| Crystal | System | Method | Remark | Initial-state O 1s binding-energy shift (relative to its element's mean in the defect-free film) [eV] | Initial-state O 1s binding-energy shift (relative to the same atom without the defect) [eV] |
|---|---|---|---|---|---|
| amorphous In-Ga oxide (In:Ga = 1:5) | O atom (bonded to 3 Ga; 2.70 Å from the defect) at an O vacancy holding two H (charge +2; as one H on metal and a hydroxyl; the missing O was bonded to 1 In and 2 Ga; nearest metals Ga at 1.8 Å, Ga at 1.9 Å, In at 2.5 Å, Ga at 3.2 Å and Ga at 3.6 Å) | r2SCAN | not checked against measurements; a learned potential made the glass; without the cell's charged background, about 0.2 eV higher per unit of positive charge; with the core hole its sign may differ | 0.06 | 0.14 |
| amorphous Ga-Zn-O with Ga:Zn = 2:1 | O atom (bonded to 4 Ga; to 3 Ga without the defect; 3.19 Å from the defect) at an O vacancy (charge 0; the missing O was bonded to 3 Ga; nearest metals Ga at 1.6 Å, Ga at 1.7 Å, Zn at 3.4 Å, Zn at 3.4 Å and Ga at 3.5 Å) | r2SCAN | not checked against measurements; a learned potential made the glass; includes a lasting rearrangement of the glass; with the core hole its sign may differ | 0.27 | 0.26 |
| a-Ga2O3 | O atom (bonded to 3 Ga; 2.60 Å from the defect) at an O vacancy with one H 2.1 Å away (charge -1; as H on metal; the missing O was bonded to 3 Ga; the metals nearest to the vacant site are Ga at 1.4 Å, Ga at 1.6 Å, Ga at 2.2 Å, Ga at 3.2 Å and Ga at 3.6 Å) | r2SCAN | not checked against measurements; a learned potential made the glass; metals trap two of the electrons; without the cell's charged background, about 0.2 eV higher per unit of positive charge; with the core hole its sign may differ | 0.34 | -0.12 |
| amorphous InGaZnO4 (cooled at 3 K/ps) | O atom (bonded to 2 In and 1 Ga; 3.84 Å from the defect) at interstitial H (charge -1; as a hydroxyl; nearest metals Zn at 2.5 Å, In at 2.6 Å, In at 2.7 Å, In at 2.7 Å and In at 2.7 Å) | r2SCAN | not checked against measurements; a learned potential made the glass; metals trap two of the electrons, and in HSE06 such forms are almost never as stable as charge +1; includes a lasting rearrangement of the glass; without the cell's charged background, about 0.2 eV higher per unit of positive charge; with the core hole its sign may differ | 0.05 | -0.15 |
| amorphous In-Zn-O with In:Zn = 1:2 | O atom (bonded to 3 Zn; to 4 Zn without the defect; 2.73 Å from the defect) at interstitial H (charge -1; as H on metal; nearest metals Zn at 1.7 Å, In at 2.0 Å, Zn at 2.7 Å, In at 2.8 Å and Zn at 2.9 Å) | r2SCAN | not checked against measurements; a learned potential made the glass; usually not the lowest form at this charge; includes a lasting rearrangement of the glass; without the cell's charged background, about 0.2 eV higher per unit of positive charge; with the core hole its sign may differ | -0.51 | -0.35 |
| amorphous Ga-Zn-O with Ga:Zn = 1:1 | O atom (bonded to 3 Ga; to 3 Ga and 1 Zn without the defect; 2.78 Å from the defect) at an O vacancy holding one H (charge -1; as H on metal; the missing O was bonded to 1 Ga and 3 Zn; nearest metals Zn at 1.7 Å, Zn at 1.9 Å, Ga at 2.2 Å, Zn at 2.6 Å and Ga at 3.2 Å) | r2SCAN | not checked against measurements; a learned potential made the glass; metals trap two of the electrons; without the cell's charged background, about 0.2 eV higher per unit of positive charge; with the core hole its sign may differ | -0.30 | -0.15 |
| amorphous In-Zn-O with In:Zn = 2:1 | O atom (bonded to 4 In; 3.05 Å from the defect) at an O vacancy holding two H (charge 0; as two H on metals; the missing O was bonded to 3 In and 1 Zn; nearest metals In at 2.0 Å, In at 2.1 Å, In at 2.4 Å, Zn at 2.7 Å and In at 3.3 Å) | r2SCAN | not checked against measurements; a learned potential made the glass; with the core hole its sign may differ | 0.15 | -0.12 |
| a-InGaZnO (In:Ga:Zn = 10:1:1) | O atom (bonded to 3 In; to 4 In without the defect; 3.84 Å from the defect) at an O vacancy (charge +2; the missing O was bonded to 2 In and 1 Ga; nearest metals Ga at 1.3 Å, In at 2.4 Å, In at 2.5 Å, Zn at 2.9 Å and In at 3.3 Å) | r2SCAN | not checked against measurements; a learned potential made the glass; includes a lasting rearrangement of the glass; without the cell's charged background, about 0.2 eV higher per unit of positive charge; with the core hole its sign may differ | 0.12 | -0.10 |
| amorphous Ga-Zn-O with Ga:Zn = 1:5 | O atom (bonded to 1 Ga and 2 Zn; 3.50 Å from the defect) at an O vacancy holding one H (charge +1; as H on metal; the missing O was bonded to 1 Ga and 3 Zn; nearest metals Ga at 1.8 Å, Zn at 2.0 Å, Zn at 2.5 Å, Zn at 2.7 Å and Ga at 3.2 Å) | r2SCAN | not checked against measurements; a learned potential made the glass; without the cell's charged background, about 0.2 eV higher per unit of positive charge; with the core hole its sign may differ | -0.33 | -0.25 |
| amorphous In-Ga-Zn oxide (In:Ga:Zn = 3:2:1) | O atom (bonded to 3 Ga; 3.07 Å from the defect) at an O vacancy (charge 0; the missing O was bonded to 1 In, 1 Ga and 1 Zn; nearest metals Zn at 2.1 Å, In at 2.3 Å, Ga at 2.5 Å, Ga at 2.6 Å and Zn at 3.2 Å) | r2SCAN | not checked against measurements; a learned potential made the glass; with the core hole its sign may differ | 0.38 | -0.04 |
| amorphous In-Ga-O with In:Ga = 1:1 | O atom (bonded to 1 In and 2 Ga; 3.27 Å from the defect) at an O vacancy with one H 2.1 Å away (charge -1; as H on metal; the missing O was bonded to 3 Ga; the metals nearest to the vacant site are Ga at 1.7 Å, In at 1.7 Å, Ga at 2.7 Å, Ga at 3.3 Å and Ga at 3.4 Å) | r2SCAN | not checked against measurements; a learned potential made the glass; metals trap two of the electrons, and in HSE06 such forms are almost never as stable as charge +1; includes a lasting rearrangement of the glass; without the cell's charged background, about 0.2 eV higher per unit of positive charge; with the core hole its sign may differ | 0.24 | -0.20 |
| a-InGaZnO (In:Ga:Zn = 1:1:2) | O atom (bonded to 1 In, 1 Ga and 1 Zn; 1.99 Å from the defect) at interstitial H (charge -1; as a hydroxyl; nearest metals Zn at 2.4 Å, Zn at 2.4 Å, Zn at 2.5 Å, Zn at 2.8 Å and In at 2.9 Å) | r2SCAN | not checked against measurements; a learned potential made the glass; it may ionize in a larger cell; metals trap two of the electrons, and in HSE06 such forms are almost never as stable as charge +1; includes a lasting rearrangement of the glass; without the cell's charged background, about 0.2 eV higher per unit of positive charge; with the core hole its sign may differ | -0.28 | -0.05 |
| a-InGaZnO (In:Ga:Zn = 1:3:6) | O atom (bonded to 1 Ga and 2 Zn; 3.39 Å from the defect) at interstitial H (charge -1; as H on metal; nearest metals Zn at 1.6 Å, Zn at 1.7 Å, Zn at 2.8 Å, Zn at 2.8 Å and Ga at 2.9 Å) | r2SCAN | not checked against measurements; a learned potential made the glass; usually not the lowest form at this charge; includes a lasting rearrangement of the glass; without the cell's charged background, about 0.2 eV higher per unit of positive charge; with the core hole its sign may differ | 0.00 | 0.25 |